{"formula": "BeO", "sg": "P42/mnm", "case": "Fe substituting for Be, 1 in 16", "xc": "PBEsol", "calculated largest E_g near the Fermi energy [eV]": 1.339, "calculated energy gap between occupied and unoccupied states [eV]": 0.287, "measured": "undoped BeO (P63mc): band gap 10.6 eV"}